[the Bethe-Salpeter equation for an X-ray absorption spectrum (on r2SCAN's bands)] POF3 in #164: P K-edge XANES first-peak cross section (BSE) = 1.26 Mb